## orthorhombic GaAsO4 (No. 65)
DFT-PBEsol results
formation energy: -1.57 eV/atom
lab value: GaAsO4 (P3121): formation enthalpy = -240.6 kcal/mol (298 K)